Calculated properties

According to optB88-vdW//rev-vdW-DF2, the reaction N2H4* → 2 NH2* on Mo(110) precovered with 1.7 C6H6 per nm² (1.75 nm² cell) (remark: the same calculation in rev-vdW-DF2 missed its lab check on clean surfaces' barriers) has an activation energy (E$_a$) relative to the adsorbed reactant state of 0.17 eV and a reverse E$_a$ relative to isolated adsorbed products of 3.05 eV.

According to r²SCAN+rVV10 on r²SCAN geometries, an additional W atom in carbon-doped oxide (SiCOH) with one methyl per Si atom (q = +1, mean over supercells) (remark: not checked against measurements; the glass is a bond-switching model; a saddle is unconfirmed; a lower path may be missing) has a migration barrier over 10 Å from the lowest-energy site of 4.90 eV.

According to DD-PBE0 on HSE06 geometries, the (In$_\text{Hf}$–Li$_\text{i}$) defect complex in monoclinic hafnium oxide (charge -1, spin 1/2, about C1 symmetry, nucleus: Hf with 7 O at 2.08 to 2.24 Å, 3.23 Å from the atom with the most spin) (remark: this charge is never the stable one) has a ∫(ρ↑ − ρ↓) dV over the atom's Voronoi cell of 0.147 electrons.

At the PBEsol ΔSCF on r²SCAN+rVV10 geometries level, a Zr atom (in C4H12N2Zr; bonded to 2 N, and to 3 O of the surface) of the adsorbed product of the step O-H* + O-Zr(NMe2)3* → (O)2Zr(NMe2)2* + HNMe2 (earlier: Zr(NMe2)4 binds at O-H and loses NMe2 as HNMe2) on hydroxylated hexagonal La2O3(0001), with 10.0 OH per nm² (coverage 0.83 per nm²) (remark: not checked against measurements; one of several forms of this termination; the surface is metastable, as it has a lower form; the product may have lower forms; a little less sure, as it converged slowly; less sure for a transition metal in a compound) shows a core-level Zr 3d5/2 binding-energy shift relative to Zr bonded to 4 N in gaseous Zr(NMe2)4 of -1.50 eV.